Compound, Symmetry, Case, Method, Remark, Result
HoCCl6, #162, -, r2SCAN+rVV10, 4f moments left out, magnetic moment 0.00 μB/atom
GaSnTaO6, P-1, -, r2SCAN+rVV10, -, formation energy -2.47 eV/atom
Tb2Er2Fe2NiCuC4, P-4m2, (100) surface, r2SCAN, -, surface energy 2.07 J/m2
Mo2O2BrCl5, Pc, -, r2SCAN+U+rVV10, the magnetic order is undecided, largest atomic moment 0.43 μB; magnetisation 0.10 T; lead of parallel spins over the best other order 0.0 meV per magnetic atom
AlMo3N5, #2, -, r2SCAN, -, largest atomic moment 0.85 μB; magnetisation 0.01 T; size of the spin polarisation at Fermi level 59 %; lead of parallel spins over the best other order -8 meV per magnetic atom
MgAlSiN3, Cc, -, GW (G₀W₀@r2SCAN), -, calculated band gap 6.29 eV
post-spinel NaV2O4, -, element: Na, r2SCAN+U, -, "mean binding energy of the Na 2.76 eV per atom; mean voltage for removing all the Na 2.76 V; swelling with the Na, against the emptied crystal 7.3 %; energy above rivals with all the Na removed 69 meV per atom; largest strain on taking out all its Na 4.9 %"
BiAuHfTe4, #10, -, r2SCAN+rVV10, -, calculated band gap 0.41 eV
Sr2BC5, #1, -, "a learned potential, on a structure that the potential relaxed and DFT didn't", -, "volume by a learned potential, on a structure that it relaxed and DFT didn't 16.31 Å³ per atom; formation energy by a learned potential, on a structure that it relaxed and DFT didn't -0.226 eV per atom; energy above rivals by a learned potential, on a structure that it relaxed and DFT didn't 14 meV per atom"
WOs7, #187, -, r2SCAN, -, bulk modulus 412 GPa
Nb2Cr3C4, R-3m, (10-17) surface, r2SCAN, -, work function 4.05 eV
Y9C, #194, -, r2SCAN, -, formation energy -0.12 eV/atom
RbCuCoO2, #113, -, r2SCAN+U, -, density 4.74 g/cm³; energy above competing phases 151 meV/atom
Bi2Zn2Mn3In4Te8, C2, -, r2SCAN+rVV10, -, formation energy -0.36 eV/atom
GeVO3, R-3, -, r2SCAN+U, -, magnetic moment 0.00 μB/atom
Ge3Sb4, #166, -, r2SCAN+rVV10, -, density 5.98 g/cm³; energy above competing phases 38 meV/atom; cohesive energy 3.30 eV/atom; states at Fermi level 0.13 per eV per atom
SnWO5, #14, -, r2SCAN+rVV10, -, volume 12.0 Å³/atom
Co4Ni, #11, -, r2SCAN, -, formation energy 0.00 eV/atom
Be5SiP2, #119, -, r2SCAN+rVV10, -, shear modulus 81.6 GPa; Young's modulus 191 GPa
CoAlCrBSe6, #1, -, r2SCAN+rVV10, -, volume 20.4 Å³/atom
Nd2ZrVO6, #14, -, r2SCAN, -, formation energy -3.42 eV/atom
Y5C, C2/m, -, r2SCAN, -, magnetic moment 0.00 μB/atom
CrRu3O8, #65, -, r2SCAN, -, volume 10.3 Å³/atom
trititanium tetranitride, #12, -, r2SCAN, -, density 3.94 g/cm³; cohesive energy 6.34 eV/atom
Nb2VS4, #51, transition: Néel, HSE06 fit to orders, -, mean-field Néel temperature by the fit to orders in HSE06 726 K; Curie-Weiss temperature by the fit to orders in HSE06 -576 K; magnon bandwidth by the fit to orders in HSE06 139 meV; magnon speed by the fit to orders in HSE06 56.9 km/s
HfSi3, #63, -, r2SCAN, -, formation energy -0.31 eV/atom
Ni3Pd5Ag, I4mm, (001) surface, PBEsol, -, surface energy 1.47 J/m2
Li5Fe4Co2As6, #3, -, r2SCAN, -, largest atomic moment 2.84 μB; magnetisation 0.00 T
Ag22Cd14Zn8S9, #38, -, r2SCAN+rVV10, -, magnetic moment 0.00 μB/atom
Y5C3P, #11, -, r2SCAN, -, formation energy -0.74 eV/atom
LiNbMoB6, #160, -, r2SCAN, -, magnetic moment 0.00 μB/atom
PtSiSb2, C2/c, -, r2SCAN+rVV10, -, density 8.81 g/cm³; energy above competing phases 24 meV/atom; cohesive energy 4.51 eV/atom; states at Fermi level 0.04 per eV per atom